With PBEsol, we obtain for In randomly substituted for Mo in Mo (No. 229) (defect-to-lattice-site ratio 12.0:100) a typical dNN(In–In) of 3.00 Å, a typical dNN(In→Mo) of 2.76 Å and a typical dNN(Mo–Mo) of 2.64 Å.